First-principles data

Within r2SCAN+U, beta-NiC$_2$O$_4$ is found to have an electron DOS mass m$_{de}$ of 3.2 mₑ, an effective density of states in the conduction band at 300 K of 1.4e+20 per cm³, a spacing of the two lowest conduction bands in the spin channel of the CBM of 0.00 eV, a hole effective mass m$_p$* of 5.6 mₑ, a hole density-of-states effective mass of 8.0 mₑ and an effective density of states in the valence band at 300 K of 5.7e+20 per cm³.
Fr3CeF6 (C2/m) was studied in r2SCAN+U, where its electron DOS mass m$_{de}$ equals 0.37 mₑ, its effective density of states in the conduction band at 300 K equals 5.6e+18 per cm³, its spacing of the two lowest conduction bands in the spin channel of the CBM equals 0.69 eV, its energy separation to the opposite-spin conduction band minimum equals 0.02 eV, its hole density-of-states effective mass equals 27 mₑ and its effective density of states in the valence band at 300 K equals 3.5e+21 per cm³.
Pb$_2$O$_3$ (R$\bar{3}$) was studied in DFT (r2SCAN), where its electron DOS mass m$_{de}$ equals 1.4 mₑ, its effective density of states in the conduction band at 300 K equals 4.4e+19 per cm³, its energy difference between the first and second conduction bands equals 1.53 eV, its hole effective mass m$_p$* equals 1.4 mₑ, its hole density-of-states effective mass equals 5.5 mₑ and its effective density of states in the valence band at 300 K equals 3.2e+20 per cm³.
Within r2SCAN+U, PbCoHBP2O9 (P-1) is found to have an electron DOS mass m$_{de}$ of 30 mₑ, an effective density of states in the conduction band at 300 K of 4.2e+21 per cm³, a spacing of the two lowest conduction bands in the spin channel of the CBM of 0.69 eV, a hole effective mass m$_p$* of 10 mₑ, a hole density-of-states effective mass of 8.9 mₑ and an effective density of states in the valence band at 300 K of 6.7e+20 per cm³.
Within DFT (r2SCAN), K$_3$AcNb$_2$O$_8$ (P$\bar{3}$m1) is found to have an electron DOS mass m$_{de}$ of 0.58 mₑ, an effective density of states in the conduction band at 300 K of 1.1e+19 per cm³, an energy difference between the first and second conduction bands of 0.32 eV, a hole effective mass m$_p$* of 7.6 mₑ, a hole density-of-states effective mass of 13 mₑ and an effective density of states in the valence band at 300 K of 1.2e+21 per cm³.
Cs$_2$Cr$_2$UO$_9$(NO$_3$)$_2$ (P$\bar{1}$) was studied in DFT (r2SCAN), where its electron DOS mass m$_{de}$ equals 18 mₑ, its effective density of states in the conduction band at 300 K equals 1.9e+21 per cm³, its energy difference between the first and second conduction bands equals 0.13 eV, its hole density-of-states effective mass equals 19 mₑ, its effective density of states in the valence band at 300 K equals 2.2e+21 per cm³ and its valence-band separation E$_{v1}$ − E$_{v2}$ equals 0.00 eV.
Ag$_2$HfS$_3$ (C2/m) was studied in DFT (r2SCAN), where its electron DOS mass m$_{de}$ equals 4.1 mₑ, its effective density of states in the conduction band at 300 K equals 2.1e+20 per cm³, its energy difference between the first and second conduction bands equals 0.10 eV, its hole effective mass m$_p$* equals 0.67 mₑ, its hole density-of-states effective mass equals 1.1 mₑ and its effective density of states in the valence band at 300 K equals 2.8e+19 per cm³.
Within r2SCAN+rVV10, RbTlAu$_2$S$_2$ (Amm2) is found to have an electron DOS mass m$_{de}$ of 1.1 mₑ, an effective density of states in the conduction band at 300 K of 2.9e+19 per cm³, an energy difference between the first and second conduction bands of 1.36 eV, a hole effective mass m$_p$* of 1.2 mₑ, a hole density-of-states effective mass of 2.4 mₑ and an effective density of states in the valence band at 300 K of 9.6e+19 per cm³.
Within DFT (r2SCAN), FrHg3F7 (C2/m) is found to have an electron DOS mass m$_{de}$ of 0.42 mₑ, an effective density of states in the conduction band at 300 K of 6.9e+18 per cm³, an energy difference between the first and second conduction bands of 3.31 eV, a hole effective mass m$_p$* of 3.0 mₑ, a hole density-of-states effective mass of 7.4 mₑ and an effective density of states in the valence band at 300 K of 5e+20 per cm³.
Within DFT (r2SCAN), CeIrH4 (C2/c) is found to have an electron DOS mass m$_{de}$ of 0.87 mₑ, an effective density of states in the conduction band at 300 K of 2e+19 per cm³, a spacing of the two lowest conduction bands in the spin channel of the CBM of 0.41 eV, a hole density-of-states effective mass of 41 mₑ, an effective density of states in the valence band at 300 K of 6.6e+21 per cm³ and an E(VB) − E(VB−1) in the spin channel of the valence-band maximum of 0.02 eV.
C$_{11}$H$_6$Li$_2$N$_6$O (Ima2) was studied in r2SCAN+rVV10, where its electron DOS mass m$_{de}$ equals 5.2 mₑ, its effective density of states in the conduction band at 300 K equals 3e+20 per cm³, its energy difference between the first and second conduction bands equals 0.30 eV, its hole effective mass m$_p$* equals 41 mₑ, its hole density-of-states effective mass equals 20 mₑ and its effective density of states in the valence band at 300 K equals 2.2e+21 per cm³.
Mg6ZrS8 (Fm-3m) was studied in DFT (r2SCAN), where its electron DOS mass m$_{de}$ equals 4.6 mₑ, its effective density of states in the conduction band at 300 K equals 2.5e+20 per cm³, its energy difference between the first and second conduction bands equals 0.00 eV, its hole effective mass m$_p$* equals 1.2 mₑ, its hole density-of-states effective mass equals 4.5 mₑ and its effective density of states in the valence band at 300 K equals 2.4e+20 per cm³.
Within r2SCAN+rVV10, CsLiPb$_2$Br$_6$ (R3) is found to have an electron DOS mass m$_{de}$ of 2.3 mₑ, an effective density of states in the conduction band at 300 K of 8.8e+19 per cm³, an energy difference between the first and second conduction bands of 0.03 eV, a hole effective mass m$_p$* of 0.68 mₑ, a hole density-of-states effective mass of 0.65 mₑ and an effective density of states in the valence band at 300 K of 1.3e+19 per cm³.
Cs2AgHCl6 (P42/mnm) was studied in r2SCAN+rVV10, where its electron DOS mass m$_{de}$ equals 1.9 mₑ, its effective density of states in the conduction band at 300 K equals 6.5e+19 per cm³, its energy difference between the first and second conduction bands equals 0.00 eV, its hole effective mass m$_p$* equals 2.2 mₑ, its hole density-of-states effective mass equals 4.6 mₑ and its effective density of states in the valence band at 300 K equals 2.5e+20 per cm³.
Cs$_3$BiPa$_2$O$_9$ (P$\bar{3}$m1) was studied in DFT (r2SCAN), where its electron DOS mass m$_{de}$ equals 6.2 mₑ, its effective density of states in the conduction band at 300 K equals 3.8e+20 per cm³, its energy difference between the first and second conduction bands equals 1.62 eV, its hole effective mass m$_p$* equals 1.6 mₑ, its hole density-of-states effective mass equals 3.2 mₑ and its effective density of states in the valence band at 300 K equals 1.4e+20 per cm³.
Within r2SCAN+U, GaCrTeO$_6$ (P4$_2$nm) is found to have an electron DOS mass m$_{de}$ of 0.42 mₑ, an effective density of states in the conduction band at 300 K of 6.8e+18 per cm³, a spacing of the two lowest conduction bands in the spin channel of the CBM of 0.64 eV, a hole effective mass m$_p$* of 13 mₑ, a hole density-of-states effective mass of 12 mₑ and an effective density of states in the valence band at 300 K of 9.8e+20 per cm³.
CoPuF$_5$ (C2/c) was studied in r2SCAN+U, where its electron DOS mass m$_{de}$ equals 32 mₑ, its effective density of states in the conduction band at 300 K equals 4.5e+21 per cm³, its spacing of the two lowest conduction bands in the spin channel of the CBM equals 0.00 eV, its hole density-of-states effective mass equals 49 mₑ, its effective density of states in the valence band at 300 K equals 8.6e+21 per cm³ and its E(VB) − E(VB−1) in the spin channel of the valence-band maximum equals 0.00 eV.
Within DFT (r2SCAN), Zr$_2$ON$_2$ (P1) is found to have an electron DOS mass m$_{de}$ of 0.70 mₑ, an effective density of states in the conduction band at 300 K of 1.5e+19 per cm³, an energy difference between the first and second conduction bands of 0.68 eV, a hole effective mass m$_p$* of 2.3 mₑ, a hole density-of-states effective mass of 3.4 mₑ and an effective density of states in the valence band at 300 K of 1.5e+20 per cm³.
CsMn2SnCl8 (P-3) was studied in r2SCAN+U+rVV10, where its electron DOS mass m$_{de}$ equals 0.44 mₑ, its effective density of states in the conduction band at 300 K equals 7.3e+18 per cm³, its spacing of the two lowest conduction bands in the spin channel of the CBM equals 3.59 eV, its energy separation to the opposite-spin conduction band minimum equals 2.94 eV, its hole effective mass m$_p$* equals 14 mₑ and its hole density-of-states effective mass equals 12 mₑ.
Within DFT (r2SCAN), Na$_2$MnNp$_2$S$_6$ (C2/m) is found to have an electron DOS mass m$_{de}$ of 15 mₑ, an effective density of states in the conduction band at 300 K of 1.4e+21 per cm³, a spacing of the two lowest conduction bands in the spin channel of the CBM of 0.01 eV, a hole effective mass m$_p$* of 15 mₑ, a hole density-of-states effective mass of 8.6 mₑ and an effective density of states in the valence band at 300 K of 6.3e+20 per cm³.
Within r2SCAN+rVV10, BaAl2Te4 (P4/nbm) is found to have an electron DOS mass m$_{de}$ of 0.32 mₑ, an effective density of states in the conduction band at 300 K of 4.6e+18 per cm³, an energy difference between the first and second conduction bands of 1.09 eV, a hole effective mass m$_p$* of 0.81 mₑ, a hole density-of-states effective mass of 1.8 mₑ and an effective density of states in the valence band at 300 K of 5.9e+19 per cm³.
C$_{12}$H$_{14}$BiBr$_5$N$_2$ (P2$_1$) was studied in r2SCAN+rVV10, where its electron DOS mass m$_{de}$ equals 4.9 mₑ, its effective density of states in the conduction band at 300 K equals 2.7e+20 per cm³, its energy difference between the first and second conduction bands equals 0.00 eV, its hole effective mass m$_p$* equals 1.2 mₑ, its hole density-of-states effective mass equals 2.1 mₑ and its effective density of states in the valence band at 300 K equals 7.8e+19 per cm³.
Within DFT (r2SCAN), AlThSbO$_6$ (P312) is found to have an electron DOS mass m$_{de}$ of 0.65 mₑ, an effective density of states in the conduction band at 300 K of 1.3e+19 per cm³, an energy difference between the first and second conduction bands of 1.23 eV, a hole effective mass m$_p$* of 2.6 mₑ, a hole density-of-states effective mass of 9.1 mₑ and an effective density of states in the valence band at 300 K of 6.9e+20 per cm³.
Within r2SCAN+rVV10, S2BrCl (P1) is found to have an electron DOS mass m$_{de}$ of 3.7 mₑ, an effective density of states in the conduction band at 300 K of 1.8e+20 per cm³, an energy difference between the first and second conduction bands of 0.23 eV, a hole effective mass m$_p$* of 3.1 mₑ, a hole density-of-states effective mass of 5.3 mₑ and an effective density of states in the valence band at 300 K of 3.1e+20 per cm³.